Simulation summary

Formula & System & Method & Remark & Initial-state O 1s core-level shift (CLS) from the mean O binding energy in the defect-free film [eV] & Initial-state oxygen 1s core-electron binding energy minus that of the same atom without the defect [eV] \\
\hline
amorphous InGaZnO4 of low density (5.53 g/cm³) & O atom (bonded to 2 Ga and 1 Zn; 2.91 Å from the defect) (the higher in shift of 2 such) at an O vacancy holding one H (charge -1; as H on metal; the missing O was bonded to 1 Ga and 2 Zn; nearest metals Ga at 1.6 Å, Zn at 2.4 Å, Zn at 2.8 Å, Zn at 3.3 Å and Ga at 3.3 Å) & r2SCAN & not checked against measurements; a learned potential made the glass; metals trap two of the electrons, and in HSE06 such forms are almost never as stable as charge +1; without the cell's charged background, about 0.2 eV higher per unit of positive charge; with the core hole its sign may differ & 0.41 & -0.02 \\